Crystal  Case  Functional  Remark  As 3d5/2 binding energy (referenced to the vacuum level of the adsorbate-free surface, calibrated to one measured line) [eV]
pristine GaAs(110)  surface As atom (bonded to 3 Ga, and to Al of the adsorbate; 0.2 Å below the adsorbate-free surface's top heavy atom) beside intact adsorbed AlMe3, coverage 0.74 × 10¹⁴ cm⁻²  PBEsol ΔSCF on r2SCAN+rVV10 geometries  its lab check passed, but had no case like this; its calibration, in a metal, may not carry over  45.96